DFT results

With r²SCAN+D3(BJ), we obtain for Bi_Zn in tetragonal ZnAl2GeN4 (I-42m) (1 of 5 replaced) a substitution energy of 6.36 eV.
Calculations on Sb_Te in orthorhombic K2HgTe2 (Ibam) (1 of 12 replaced) with PBE0 yield a calculated largest gap near E_F of 1.581 eV, a calculated ε(lowest unoccupied) − ε(highest occupied) of 1.581 eV, a total spin moment m_s of the cell of 1 μB and a maximum spin magnetic moment on a single atom of 0.507 μB.